compound & space group & case & functional & remark & result \\
\hline
TiCsO6I & P312, no. 149 & (0001) plane strained biaxially by -1% & HSE06 hybrid DFT & - & calculated band gap 3.8 eV \\
Ga2VTa & Amm2, no. 38 & (001) plane strained biaxially by +1.6% & WC & - & density of states within about 0.2 eV of the Fermi level 0.369 states/eV per atom; mean Fermi velocity 3.268 10⁵ m/s \\
boron monoselenide (BSe) & R-3m, no. 166 & (0001) plane strained biaxially by +2% & rev-vdW-DF2 & doubtful: two programs disagree under rev-vdW-DF2 & volume 17 Å³ per atom \\
Ge2S3Se & P-3m1 & - & HSE06+D3(BJ) & - & formation energy -0.4 eV per atom \\
PdBa & P6_3/mmc, no. 194 & - & MACE-MPA-0 (machine-learned potential) & without LO-TO splitting & highest zone-center phonon frequency 135 cm⁻¹ \\
NiPtCo2Cu2 & P4/mmm, no. 123 & +1% equibiaxial strain in (001), other strain components zero & DFT-LDA & - & net magnetic moment 0.7 μB per atom \\
ZrTi4N4 & I4/m, no. 87 & (001) plane strained biaxially by -4.5% & r2SCAN meta-GGA & - & lattice constant a 6.565 Å; lattice constant c 4.381 Å; density 5.958 g/cm³; mean distance to the nearest neighbour 2.024 Å; shortest distance from Ti to its first shell of neighbours 2.008 Å; longest distance from Ti to its first shell of neighbours 2.190 Å \\
Pt4CuAgGa2 & Cmmm & - & r²SCAN+D3(BJ)-ATM & - & formation energy -0.4 eV per atom \\
Zn2Al4Ca3 & P-62m, no. 189 & - & MACE-MPA-0 (machine-learned potential) & - & bulk modulus 49 GPa \\
ScTiNi2 & P4/mmm & - & DFT (PBEsol) & - & bulk modulus 138 GPa \\
In4Ga3P3As4 & R3m & - & DFT (PBEsol) & - & volume 25 Å³ per atom \\
Al3In2P2As3 & R3m, no. 160 & - & r2SCAN meta-GGA & - & volume 24 Å³ per atom \\
InYGe2O7 & C2, no. 5 & +2% equibiaxial strain in (001), other strain components zero & r2SCAN meta-GGA & - & mean distance to the nearest neighbour 1.845 Å; shortest distance from O to its first shell of neighbours 1.756 Å; longest distance from O to its first shell of neighbours 1.773 Å \\
Al4GaP5 & I-4m2, no. 119 & - & r2SCAN meta-GGA & - & elastic constant C13 66.37 GPa; elastic constant C33 137.8 GPa; elastic constant C44 68.41 GPa; Poisson's ratio (Hill average) 0.255; Vickers hardness (empirical estimate) 8.030 GPa; longitudinal speed of sound in a polycrystal 7.731 km/s \\
CuIrSr2C & P4/mmm, no. 123 & - & r²SCAN+SOC & - & formation energy -0.1 eV per atom \\
SnGe5Se5Te & P3m1, no. 156 & - & optB88-vdW & doubtful: it includes the strain energy of another functional's geometry & formation energy -0.3 eV per atom \\